Simulation summary

HSE gives Bi at the Ga position in gallium monoarsenide (most favourable atomic arrangement for each defect charge) a principal value of the isotropic elastic dipole tensor, P, for q = 0 (positive = expansive) of 10.6 eV. r²SCAN predicts that a Cu–vacancy defect pair (Cu_Zn–V_Zn) in zincblende zinc(II) sulfide (in the energetically most favorable arrangement on its migration route) (remark: the pair may not be bound; not checked against measurements) has a principal value of the isotropic elastic dipole tensor, P, for q = -3 and E_F = E_VBM (positive = expansive) of -5.4 eV. HSE gives K at an interstitial site in indium monophosphide (in the energetically most favorable arrangement on its migration route) (remark: the same calculation in r2SCAN missed its lab check) a principal value of the isotropic elastic dipole tensor, P, for q = +1 and E_F = E_VBM (positive = expansive) of 11.3 eV. HSE predicts that Ru at the Ga position in gallium monophosphide (most favourable atomic arrangement for each defect charge) (remark: not checked against measurements) has a principal value of the isotropic elastic dipole tensor, P, for q = +1 and E_F = E_VBM (positive = expansive) of -1.9 eV.